According to DFT (PBEsol), Bi2Si3O9 [P63/m] (at 8 GPa) has a mean atomic volume of 12.4 Å³/atom.

According to SevenNet-0 (machine-learned potential), Hf<sub>2</sub>O<sub>8</sub>SiTi [Cmm2] (-2% biaxial strain in the (001) plane) has a strain energy of 9.669 meV atom⁻¹ and an average of the two in-plane principal stresses (tension taken as positive) of -7.216 GPa.

At the PET-OMat-S (machine-learned potential) level, Pb4STe3 [P4/mmm] shows a mean atomic volume of 33.5 Å³/atom.

At the DFT (PBEsol) level, AgAl<sub>2</sub>Cu<sub>2</sub>Ni<sub>3</sub> [Pmmm] (on the lattice of Pt3AgCu2Al2) shows a Debye temperature (elastic) of 327.7 K.